Computed values

A tellurium dopant on a zinc site (site 1 of 2) in α-zinc orthovanadate (on 1 of 6 sublattice sites) was studied in N12, where its substitution energy equals 3.9 eV.
Within SG4, a gallium dopant on a calcium site in cubic pyrochlore calcium pyrotantalate (on 1 of 8 sublattice sites) (remark: doubtful: it includes the strain energy of another functional's geometry) is found to have a substitution energy of 4.5 eV.
A magnesium dopant on a niobium site in Nb$_{3}$Te$_{4}$ (P6$_{3}$/m) (on 1 of 18 sublattice sites) was studied in r²SCAN+SOC (remark: doubtful: it includes the strain energy of another functional's geometry), where its substitution energy equals 0.1 eV.
A tantalum dopant on a platinum site in B20 PtAl (P2$_{1}$3) (on 1 of 32 sublattice sites) was studied in DFT-LDA (remark: doubtful: it includes the strain energy of another functional's geometry), where its substitution energy equals 3.4 eV.
Within SevenNet-0 (machine-learned potential), Ag substituting for Cu (site 2 of 3) in SrCa2Cu9 (C2/m) (1 in 27) is found to have a substitution energy of 0.0 eV.
Within r²SCAN+SOC, a titanium dopant on a zirconium site in ZrNi$_{3}$Ge$_{2}$ (P6$_{3}$/mmc) (on 1 of 6 sublattice sites) is found to have a substitution energy of 1.0 eV.
A silver dopant on a gallium site in rhombohedral perovskite lanthanum gallate (on 1 of 8 sublattice sites) was studied in HSE06 hybrid DFT, where its substitution energy equals 6.8 eV.
Within DFT-LDA, a chlorine dopant on a selenium site in CdZnSSe (Pmn2$_{1}$) (on 1 of 8 sublattice sites) (remark: doubtful: it includes the strain energy of another functional's geometry) is found to have a substitution energy of 0.7 eV.